Calculated properties

| Formula | Symmetry | System | Method | max. atomic spin moment ms [Bohr magnetons] |
|---|---|---|---|---|
| Nb₃VSe₄Te₄ | P3m1 | (101̄0) in-plane biaxial strain of +3% | PBE | 1.214 |